Calculated properties

According to DFT (PBEsol), the (100) surface of ZrTiO4 (space group P-421m) (7.1 Å film) has a specific surface energy of 1.1 J/m2.
At the DFT (PBEsol) level, the tetragonal ordered LaSe0.8S0.2(110) surface (space group I4/mmm) (d_slab = 6.0 Å) shows a specific surface energy of 0.6 J/m2.
According to HSE03, the hexagonal MgCu3Zn2(10-10) surface (space group P6_3/mmc) (d_slab = 10.8 Å) (remark: doubtful: it includes the strain energy of another functional's geometry) has a specific surface energy of 1.4 J/m2.
At the hybrid DFT (HSE06) level, the monoclinic Ag2Cu3Al(001) surface (space group P2/m) (d_slab = 13.1 Å) (remark: doubtful: it includes the strain energy of another functional's geometry) shows a specific surface energy of 1.1 J/m2.
At the hybrid DFT (HSE06) level, the trigonal KCaSbI6(11-20) surface (space group P312) (d_slab = 7.8 Å) shows a specific surface energy of 0.1 J/m2.
At the MS-PBEl level, the monoclinic Mg2Pd2Ga3(001) surface (space group C2/m) (d_slab = 18.6 Å) (remark: doubtful: it includes the strain energy of another functional's geometry) shows a specific surface energy of 1.3 J/m2.
At the vdW-DF level, the (11-20) surface of Ba2CuZn (space group R3m) (6.7 Å film) (remark: doubtful: it includes the strain energy of another functional's geometry) shows a specific surface energy of 0.7 J/m2.
At the SevenNet-l3i5 (machine-learned potential) level, the (100) surface of Zr2Rh2Ag (space group P4/mbm) (11.2 Å film) shows a specific surface energy of 1.6 J/m2.
At the r2SCAN+SOC level, the trigonal ScCuSe2(11-20) surface (space group P3m1) (d_slab = 3.9 Å) (remark: doubtful: it includes the strain energy of another functional's geometry) shows a specific surface energy of 0.4 J/m2.
According to EAM (force field), the tetragonal Ta2Co(100) surface (space group I4/mcm) (d_slab = 12.1 Å) has a specific surface energy of 2.4 J/m2.
According to N12, the (10-10) surface of Hf2ZrMo3N6 (space group P-62m) (13.2 Å film) (remark: doubtful: it includes the strain energy of another functional's geometry) has a specific surface energy of 2.3 J/m2.
At the DFT (r2SCAN) level, the tetragonal RuNi3Al4(110) surface (space group P4/mmm) (d_slab = 6.2 Å) shows a specific surface energy of 1.9 J/m2.